First-principles data

r²SCAN predicts that Mo$_2$AsP (space group Imm2) has a volume per atom of 15 Å³/atom.
r²SCAN predicts that Ca$_3$Cd(CO$_3$)$_4$ (space group R32) has a volume per atom of 12 Å³/atom.
r²SCAN+U predicts that CuMn$_2$(PO$_4$)$_2$ (space group P$\bar{1}$) has a dE_g/dP of -10.3 meV/GPa, a theoretical ∂E$_g$/∂(ln V) of 0.85 eV, a theoretical slope of the minimum direct gap vs. ln(V/V$_0$) of 1.19 eV, a relative change in magnetic moment per unit volumetric strain, (dM/M)/(dV/V) of 0.05 and a K of 82.3 GPa.
r²SCAN+rVV10 gives Ba$_2$YScS$_5$ (space group Cmc2$_1$) an energy above the convex hull of 56 meV/atom, a cohesive energy per atom of 5.56 eV atom⁻¹ and a density of 4.04 g/cm^3.
r²SCAN predicts that Fe$_2$Sn$_3$ (space group P$\bar{4}$c2) has an ω$_p$ of 0.52 eV, a root mean square (RMS) electron velocity on the Fermi surface of 1.76 ×10⁵ m/s, a ρ$_0$ × λ of 340 ×10⁻¹⁶ Ω m², a minimum unscreened plasma frequency of 0.46 eV, a plasma frequency along the direction where it is highest of 0.55 eV and a ρ$_{0λ}$ along the best axis of 319 ×10⁻¹⁶ Ω m².
r²SCAN predicts that TmPdGa$_2$ (space group Cmcm) has an EFG V$_{zz}$ (Pd) of 3.80 ×10²¹ V/m², a palladium electric field gradient (EFG) asymmetry parameter of 0.99, an absolute value of eQV_zz/h at the palladium nucleus of 60.6 MHz, a max. NQR freq. (Pd) of 16.1 MHz, an EFG V$_{zz}$ (Ga) of 3.85 ×10²¹ V/m² and a gallium electric field gradient (EFG) asymmetry parameter of 0.25.
r²SCAN gives ZrCuGe$_2$ (space group P4/nmm) an average Bader volume per Zr atom of 14.3 Å3, an average Bader volume per Cu atom of 12.9 Å3 and an average Bader volume per Ge atom of 19.4 Å3.
r²SCAN+rVV10 predicts that Cs$_3$YBi$_2$ (space group Ibam) has a Bi 6p-band center vs. VBM (occupied states) of -0.98 eV.
r²SCAN+rVV10 gives Sr2RhAs (space group Amm2) an enthalpy of formation of -0.8 eV atom⁻¹.
r²SCAN+rVV10 predicts that Pd$_2$RhTe$_6$ (space group C2/m) has a real relative permittivity (n² − k²) at 633 nm of -3.9 and an absorptive part ε$_2$ of the complex permittivity for 633 nm light of 23.
r²SCAN gives SrMn2Sb2 (space group P-3m1) a Θ$_{CW}$ of -1170 K.
r²SCAN gives Ce$_3$Pt$_3$In$_2$Sn (space group Amm2) a 5p orbital population per Sn atom (occupied states) of 2.7 and a Sn 5p-band center vs. E$_F$ (occupied states) of -2.75 eV.
r²SCAN+rVV10 gives double perovskite Cs$_2$KTbCl$_6$ an electron effective mass m$_n$* (density of states) of 3.6 m₀, an effective density of states for electrons at T = 300 K of 1.7e+20 cm⁻³, an energy separation to the next conduction band of 0.00 eV, a hole effective mass m$_h$* of 3.1 m₀, a hole density-of-states effective mass of 11 m₀ and an effective density of states at the valence band edge at 300 K of 8.7e+20 cm⁻³.
r²SCAN predicts that Li3Ti2V2O8 (space group C2/m) has a Θ$_{CW}$ of -196 K.
r²SCAN gives Ni$_4$SnSb$_{12}$ (space group Im$\bar{3}$) a shear modulus G of 32.5 GPa, an elastic modulus (E) of 85.8 GPa, a ν of 0.32, a density of 7.62 g/cm^3, a K of 80.0 GPa and a universal anisotropy factor A$_U$ of 0.45.
r²SCAN gives Hf2ZnAl (space group Amm2) an absorptive part ε$_2$ of the interband dielectric function averaged from 800 to 2500 nm of 20.
r²SCAN gives CoNi$_2$Ir (space group Pmm2) an absolute local spin moment on Co including SOC of 2.14 μB, an absolute local spin moment on Ir including SOC of 0.74 μB and a total spin moment M$_{spin}$ with spin–orbit coupling (SOC) of 4.24 μB per formula unit.
r²SCAN gives YScRhZn (space group F$\bar{4}$3m) an elastic stiffness constant C$_{11}$ of 141 GPa, an elastic stiffness constant C$_{12}$ of 77.4 GPa and an elastic stiffness constant C$_{44}$ of 24.5 GPa.
r²SCAN predicts that Ca$_4$RhPd$_3$ (space group P4/mmm) has a mean net atomic charge of Ca from Bader analysis of 1.31 e, a mean net atomic charge of Rh from Bader analysis of -1.44 e and a mean net atomic charge of Pd from Bader analysis of -1.27 e.
r²SCAN gives Y$_5$PdZn$_4$ (space group P4/mmm) a PDOS(E$_F$) of yttrium 4d orbitals per eV per atom of Y of 1.14, a PDOS(E$_F$) of palladium 4d orbitals per eV per atom of Pd of 0.12 and a PDOS(E$_F$) of zinc 3d orbitals per eV per atom of Zn of 0.021.
r²SCAN+rVV10 predicts that NbSbF$_{10}$ (space group P$\bar{1}$) has a 4d orbital population per Nb atom (occupied states) of 2.2, a Nb 4d-band center vs. VBM (occupied states) of -3.33 eV, a 5s orbital population per Sb atom (occupied states) of 0.6, a Sb 5s-band center vs. VBM (occupied states) of -6.95 eV, a 5p orbital population per Sb atom (occupied states) of 0.8 and a Sb 5p-band center vs. VBM (occupied states) of -3.52 eV.
r²SCAN gives MgCo6As2P2 (space group Amm2) a 3p orbital population per P atom (occupied states) of 3.8 and a P 3p-band center vs. E$_F$ (occupied states) of -5.63 eV.
r²SCAN gives Y$_2$Co$_5$Ga$_2$ (space group R$\bar{3}$m) a volume per atom of 15 Å³/atom.
r²SCAN+U gives Rb$_2$WF$_6$ (space group P$\bar{3}$m1) a site-resolved magnetic moment (W) of 0.95 μB and a site-resolved magnetic moment (F) of 0.03 μB.